amorphous InGaZnO4 of low density (4.75 g/cm³), H atom (neighbours Ga at 1.58 Å (which has 3 O), In at 2.21 Å (4 O); nearest O at 2.72 and 2.76 Å) at an O vacancy holding one H (charge -1; as H on metal; the missing O was bonded to 2 In and 1 Ga; nearest metals Ga at 1.6 Å, In at 2.3 Å, Ga at 3.3 Å, In at 3.6 Å and In at 3.7 Å) | HSE06 on r2SCAN geometries (remark: such values missed their lab check, which had only other elements; a learned potential made the glass; metals trap two of the electrons, and in HSE06 such forms are almost never as stable as charge +1) | ²H NMR quadrupolar coupling parameter C_Q 0.085 MHz | quadrupole asymmetry parameter η 0.07